Computed values

[r2SCAN+rVV10 with HSE06 band edges] GaAlSb₂ in P4̄m2, tetragonal, point defect Cr_Ga, an ordered alloy, in the growth that favours it most, with chemical potentials relative to the elements of -0.13 eV for Cr and -0.24 eV for Ga (remark: the defect may not keep this charge in a larger cell; not checked against measurements): formation energy with Fermi level at valence band top (charge +1) = 1.60 eV
[r2SCAN with HSE06 band edges] ferroelectric LiTaO₃, point defect Clᵢ, in the growth that favours it most, with chemical potentials relative to the elements of -1.2 eV for Cl (remark: a lower state may be missing; not checked against measurements): formation energy with Fermi level at valence band top (charge +2) = 0.85 eV
[r2SCAN with HSE06 band edges] InAlP₂ in P4̄m2, tetragonal, point defect Zn_In, in the growth that favours it most, with chemical potentials relative to the elements of -0.2 eV for Zn and -0.36 eV for In (remark: not checked against measurements): formation energy with Fermi level at valence band top (charge +1) = 1.52 eV, formation energy with Fermi level at valence band top (charge 0) = 1.05 eV, formation energy with Fermi level at valence band top (charge -1) = 1.15 eV, formation energy with Fermi level in mid gap = 0.02 eV